When Si2H6* + F* → SiH3SiH2* + HF* on Mo/Si-terminated tetragonal MoSi2(110) is calculated with optB88-vdW//rev-vdW-DF2 (remark: not checked against measurements; an adsorbate has partly split), the surface reaction energy ΔE, each adsorbate in its own cell is 0.76 eV.
When the reaction Rh(acac)(cod)* → Rh(cod)* + acac* on Rh(111) precovered with 5.7 NH per nm² (1.57 nm² cell, acac: acetylacetonate, cod: 1,5-cyclooctadiene) is calculated with harmonic transition-state theory on r2SCAN+rVV10//rev-vdW-DF2 (remark: the same calculation in rev-vdW-DF2 missed its lab check on clean surfaces' barriers; any barrier to entering the layer is left out; the slab's lower magnetic state isn't used; may be too fast, as any rise to the separated fragments isn't counted), the base-10 logarithm of the reaction probability per incident gas molecule at 300 °C, if not blocked by the layer is 0.0.
When the CH3NH2* fragmentation step giving CH3* + NH2* on a RuAl(110) slab with an Al/Ru mixed termination is calculated with RPBE//rev-vdW-DF2, the activation energy from the adsorbed reactant is 2.29 eV and the ETS relative to the gas-phase reactant is 1.66 eV.
We ran RPBE on O diffusion along the Σ9 (221)[1-10] symmetric tilt grain boundary in fcc Ir (remark: the same calculation in r2SCAN missed its lab check) and found that its Em of interstitial O along [1-10] is 0.23 eV and its Em of interstitial O along [11-4] is 1.84 eV.
We ran one-shot HSE06 on r2SCAN+rVV10 orbitals and geometries on a freestanding HfO2 membrane with (001) faces and 6 cation layers, derived from the polar oIII polymorph (Pca2_1) (polar axis along c, uptake of 4 H2O per face per 26 Å² cell, face polarity as cut) (remark: not checked against measurements; the film left that phase as it relaxed, and what it became depends on the search; some molecules are loosely bound and turn easily; sensitive to the arrangement of H; the k-mesh can miss a band edge) and found that its ionisation energy at the polarisation's negative face is 7.39 eV and its electron affinity χ of the negatively poled surface is 2.54 eV.
We ran transition-state theory on RPBE with r2SCAN+rVV10's prefactor on a single Mn atom adsorbed on Au(111) at a biaxial strain of −1.5% (remark: not checked against measurements; the prefactor is assumed, and may be tenfold off) and found that its kex per path, adatom ↔ surface atom (T = 25 °C) is 1.7e+07 s⁻¹, its kex per path, adatom ↔ surface atom (T = 100 °C) is 1.8e+08 s⁻¹, its kex per path, adatom ↔ surface atom (T = 250 °C) is 2.7e+09 s⁻¹ and its kex per path, adatom ↔ surface atom (T = 400 °C) is 1.2e+10 s⁻¹.
We ran r2SCAN+rVV10 on a 2-atom bismuth cluster on oxygen-covered Mo(110) (1/2 monolayer, three-fold hollows, 2×1) (most favorable adsorption geometry found, cluster unreacted with the surface) (remark: this method missed its lab check) and found that its binding energy per atom relative to isolated adatoms (positive = bound) is -0.03 eV, its binding energy of one atom to the rest of the adsorbed cluster, relative to an isolated adatom (positive if bound) is -0.06 eV and its cluster binding energy per atom with respect to atoms in vacuum (> 0 if bound) is 2.88 eV.
When interstitial H near the pseudomorphic Al0.25Ga0.75As/GaAs(001) interface (depth 0.1 Å in GaAs from interface 1, 1 As + 1 Ga neighbours for q = +1, 1 Ga for q = -1) is calculated with TASK (remark: one site in one model; the same calculation in HSE06 missed its lab check), the effective electron correlation energy, U_eff, of the defect in charge state 0 is -0.84 eV.
We ran r2SCAN+rVV10 on the reaction Hf-O + H2 → Hf-H + H-O of one molecule with one Hf-O bond in HfAl2O5 (amorphous) (reacting Hf–O bond of 2.09 Å, one selected for a low-lying TS, attacked Hf 6-fold coordinated by O, leaving O with 2 Al and 1 Hf neighbours at 99° and 111° to the bond, product state) (remark: a learned potential made the glass; other bonds change too; the attacked bond doesn't fully break) and found that its net charge on the attacked Hf by Bader partitioning is 2.63 e, its AIM charge on the departing oxygen atom is -1.46 e, its Bader charge of the molecule's attacking hydrogen is -0.71 e and its Bader charge q(H) of the transferred atom is 0.62 e.
When F-43m BP containing 6.7×10²⁰ cm⁻³ of Si_B defects (1.56% of B sites) (neutral dopants arranged periodically, cell fixed to the undoped r2SCAN cell) is calculated with DFT-r2SCAN (remark: the same calculation in HSE06 missed its lab check), the spin-orbit correction to the optical effective mass m*_opt in a rigid-band model of the pristine host at equal electron density is 0.0 %.
We ran ωB97M-V//ωB97X-D3(BJ) on the gas-phase protolysis Ir(MeCp)(cod) + N2H4 → Ir(NH2NH)(cod) + MeCpH (MeCpH: 1-methylcyclopentadiene, cod: 1,5-cyclooctadiene) (remark: this method missed its lab check on transition metals' reaction enthalpies) and found that its ΔH of reaction at 298 K is 151.8 kJ/mol, its reaction free energy ΔG at 100 °C and 1 bar is 142.7 kJ/mol, its reaction free energy ΔG at 200 °C and 1 bar is 140.0 kJ/mol, its reaction free energy ΔG at 300 °C and 1 bar is 137.2 kJ/mol and its reaction free energy ΔG at 400 °C and 1 bar is 134.3 kJ/mol.
When the wet-etch step in which aqueous F⁻ breaks the Ga-O bond of the Ga2O3 cluster model Ga(OH)2(H2O)-OGa(OH)2(H2O) (3 additional explicit H₂O, etchant at 1 mol L⁻¹, path starting with binding of the new group at the metal center) is calculated with r2SCAN-D4/SMD//B3LYP-D4 (remark: this method missed its lab check; the change with temperature is unreliable; the metal has fewer neighbors than in many solids, so may react far more easily than its film; the metal may hold too few waters; ωB97M-V's barriers on metals are below measured ones; forms with a further bridge, which can be much lower, were left out), the log10(k_Eyring/s⁻¹) per bond at 80 °C with 1 mol/L etchant is 9.4.